DFT results

| Compound | Symmetry | System | Theory | Remark | Result |
|---|---|---|---|---|---|
| ZrHfO₄ | #7 | Y–N complex (Y_Hf–N_O), polar orthorhombic phase, Hf and Zr in alternate (001) planes, charge 0, on the O site with 2 Zr at 2.04 to 2.16 Å and 1 Hf at 2.13 Å, atom: Zr with 6 O at 2.06 to 2.25 Å and 1 N at 2.15 Å, 2.2 Å from the defect | PBEsol ΔSCF on r2SCAN geometries | such values missed their lab check, which had only other elements | Zr 3d XPS chemical shift relative to the defect-free host -0.31 eV |
| monoclinic ZrO₂ | #14 | H–C complex (Hᵢ–C_O), charge +3, on the O site with 3 Zr at 2.05 to 2.16 Å, atom: Zr with 6 O at 2.09 to 2.17 Å and 1 C at 2.24 Å, 2.2 Å from the defect | PBEsol ΔSCF on r2SCAN geometries | such values missed their lab check, which had only other elements | Zr 3d XPS chemical shift relative to the defect-free host -0.08 eV |
| ZrO₂ on SiO₂ (both amorphous) | - | Zr atom (bonded to 7 O at 2.01 to 2.60 Å; 3.0 Å from the defect's centre; 0.8 Å into the amorphous ZrO2 from the interface) at an O vacancy (charge 0; 2.8 Å into the amorphous ZrO2 from the interface) in a stack | HSE06 ΔSCF | atoms' shifts narrowly missed their lab check; one small model of the interface; includes a wider rearrangement of the stack; atoms move off their sites | Zr 3d core-level shift (CLS) referenced to the same atom in the defect-free cell -2.11 eV |
| ZrO₂ on Al₂O₃ (both amorphous) | - | Zr atom (bonded to 6 O at 2.00 to 2.64 Å and 1 Al at 2.89 Å; 1.8 Å from the defect's centre; 0.3 Å into the amorphous ZrO2 from the interface) at an O vacancy (charge 0; 0.5 Å into the amorphous Al2O3 from the interface) in a stack | PBEsol ΔSCF on HSE06 geometries | atoms' shifts narrowly missed their lab check; one small model of the interface | Zr 3d core-level shift (CLS) referenced to the same atom in the defect-free cell -0.63 eV; Zr 3d core-level shift in the initial-state approximation, with respect to the same atom in the absence of the defect -0.27 eV; core-hole screening contribution to the Zr 3d shift with respect to the same atom in the absence of the defect -0.36 eV |